[PBEsol+DMFT] tetragonal Mg1 Ni1 Sc1(110) slab in P4/mmm, no. 123, 4.5 Å film: largest lasting moment of a d shell in the paramagnet = 0.046 μB, largest instantaneous moment of a d shell = 0.970 μB, mass enhancement of the quasiparticles = 1.068
[PBEsol+DMFT] Rb2Co2NiS4 in Fmmm: largest lasting moment of a d shell in the paramagnet = 1.077 μB, largest instantaneous moment of a d shell = 1.533 μB
[PBEsol+DMFT] orthorhombic Ni5 P1 Pt6 in Immm, no. 71: largest lasting moment of a d shell in the paramagnet = 0.481 μB, largest instantaneous moment of a d shell = 1.057 μB, mass enhancement of the quasiparticles = 2.019
[PBEsol+DMFT] Co1 Ti2, slab cut parallel to the (001) plane, about 10 Å thick ({100} on the underlying cubic axes), with Nb for the outermost Ti: largest lasting moment of a d shell in the paramagnet = 0.576 μB, largest instantaneous moment of a d shell = 1.830 μB, mass enhancement of the quasiparticles = 1.546
[PBEsol+DMFT] tetragonal Cu2 In1 Mn1 Se4 in I-42m, no. 121, magnesium substituting for indium, 1 in 4: largest lasting moment of a d shell in the paramagnet = 4.166 μB, largest instantaneous moment of a d shell = 4.253 μB
[PBEsol+DMFT] CoPtPdNi in I-4m2: largest lasting moment of a d shell in the paramagnet = 1.696 μB, largest instantaneous moment of a d shell = 1.943 μB, mass enhancement of the quasiparticles = 4.041
[PBEsol+DMFT] tetragonal Co4 Ga5 Rh1(110) slab in P4/mmm, no. 123, 6.1 Å film: largest lasting moment of a d shell in the paramagnet = 0.362 μB, largest instantaneous moment of a d shell = 1.450 μB, mass enhancement of the quasiparticles = 1.637
[PBEsol+DMFT] CuAu-type copper indium sulfide, palladium substituting for indium, 1 in 8: largest lasting moment of a d shell in the paramagnet = 0.062 μB, largest instantaneous moment of a d shell = 0.586 μB